Simulation summary

Crystal  Space group  Case  Functional  Remark  Result  experiment
AuTi2N  P4/nmm  -  r2SCAN  -  incompressibility 178 GPa  -
NaB6  Pm-3m  (111) surface plane, slab: large  RPBE  -  energy of nitrogen adsorption with the revised Perdew–Burke–Ernzerhof (RPBE) functional -1.04 eV  -
ZnCd6Sb2Te4  C2  (016) surface plane  r²SCAN+rVV10  -  γ_surf 0.42 J m⁻²  -
BeZnAsI  P21/m  -  r²SCAN+rVV10  -  density 4.92 g/cm3; energy relative to the most stable decomposition products 42 meV atom⁻¹; crystal binding energy relative to isolated atoms 2.86 eV/atom  -
lanthanum niobate  Cmc2_1  -  r2SCAN  -  formation energy per atom -3.39 eV/atom  -
nickel trialuminide  Cmcm  (112) surface plane, spin-paired calculation  r2SCAN  -  WF 4.36 eV  -
Sc6K2Te9  P-62m  -  PBEsol  -  300 K nanowire resistivity for a square cross section 8 nm on a side 67.6 micro-ohm cm  -
Ta4TiC5  I4/m  -  r2SCAN  -  formation energy per atom -0.79 eV/atom  -
VTiC2  R-3m  (10-14) surface plane  r²SCAN+rVV10  -  γ_surf 1.83 J m⁻²  -
Ca10O26P6  P-3  -  HSE06  -  calculated lowest direct bandgap 5.10 eV  -
La3SbN  R-3m  -  r2SCAN  -  weighted surface energy γ̄ (Wulff shape) 0.71 J m⁻²; Wulff area fraction of the main facet family 39 %; ECS flatness 1; elongation of the equilibrium crystal shape 1.26; sphericity (Wulff construction) 0.95; E_form (5 nm NP) -1.087 eV/atom  -
Sr8Ru15P16  P-4m2  -  r2SCAN  -  volume per atom 18.8 Å^3/atom  -
Eu4As2O  I4/mmm  -  r²SCAN+rVV10  -  formation energy per atom -1.90 eV/atom  -
Be4MgO5  I-4  -  HSE06  -  calculated lowest direct bandgap 8.11 eV  -
lutetium molybdate  C2/c  (021) surface plane  r2SCAN  perhaps lowered by a distortion  γ_surf 0.56 J m⁻²  -
HfCuRbSeS2  Cmcm  -  HSE06  -  calculated lowest direct bandgap 1.33 eV  -
V2Ca3H4Si2O8  I4_1/acd  -  r2SCAN  the magnetic order is undecided  maximum on-site magnetic moment 1.37 Bohr magnetons; μ_0M_s 0.00 T; min(E_non-FM) − EFM 0.0 meV per magnetic atom  -
Rb2K4SeS2  P-3m1  -  HSE06  -  magnetic moment 0.00 μB per atom  -
NiV6Ge  Pm-3  -  PBEsol  -  volume per atom 12.6 Å^3/atom  -
gallia  P-3m1  -  G0W0 from r²SCAN  -  calculated Eg (G0W0) 3.11 eV  Ga2O3 (C2/m): band gap 4.9 eV (direct)
Cu2Pb6SrS8  C222  -  r2SCAN  -  formation energy per atom -0.76 eV/atom  -
Ca3O(CO4)  I4/mcm  -  r2SCAN  -  density 3.57 g/cm3; energy relative to the most stable decomposition products 98 meV atom⁻¹; crystal binding energy relative to isolated atoms 5.80 eV/atom  -
FeCo3N4  P-43m  -  r2SCAN  the magnetic order is undecided  magnetic moment 0.25 μB per atom  -
ordered Ge0.125Si0.875  R-3m  -  r2SCAN  -  formation energy per atom 0.01 eV/atom  -
Al8BeZn3O16  P-4m2  -  an optimally tuned hybrid with spin-orbit coupling  -  calculated bandgap energy 8.06 eV  -
Ac2AsSe  R-3m  -  r2SCAN  -  volume per atom 32.5 Å^3/atom  -
omeiite (OsAs2)  Pnnm  -  HSE06  -  calculated lowest direct bandgap 1.61 eV; calculated Eg (with SOC) 1.22 eV  optical gap 0.9 eV (298 K, approximate, diffuse reflectance)
double perovskite MnNiSm2O6  -  (112) surface plane, on: anion  r²SCAN+U  -  energy of adsorption Ead of H bound to an anion -1.89 eV  -
Pt3Sm3Ca2  P6_3/mcm  -  r2SCAN  -  formation energy per atom -0.96 eV/atom  -
Ca5Mg4As6O24  I4_122  -  HSE06  -  calculated bandgap energy 5.20 eV  -
AgMg3Te4  P-43m  -  the RPA on formation and cohesion (on r²SCAN's orbitals)  -  formation energy in the random phase approximation -0.70 eV/atom; cohesive energy E_coh from ACFDT-RPA 2.66 eV/atom  -
K2SnCl4·H2O  Pnma  -  r²SCAN+rVV10  -  formation energy per atom -1.59 eV/atom  -